crystal; case; functional; remark; Zr 3d core-level binding energy shift relative to substitutional Zr on the Ga site in charge state +1 [eV]
monoclinic Ga2O3; nearest-neighbor In_Ga–Zr_Ga pair, charge +1, on the Ga site with 6 O at 1.94 to 2.07 Å, atom: Zr with 6 O at 2.02 to 2.19 Å, part of the defect; PBEsol ΔSCF on r2SCAN geometries; such values missed their lab check, which had only other elements; 0.00